Calculated properties

At the r2SCAN+rVV10 level, a single Mo adatom on Cu(111) with a quarter monolayer of I (remark: the added element's arrangement is assumed) shows a distance to the nearest Cu atom (at the easiest hop's saddle) of 2.56 Å, a height above the clean surface's outermost atom (at the easiest hop's saddle) of -0.13 Å, a Bader charge (at the easiest hop's saddle) of 0.72 e and a magnitude of its Hirshfeld spin moment (at the easiest hop's saddle) of 3.42 μB.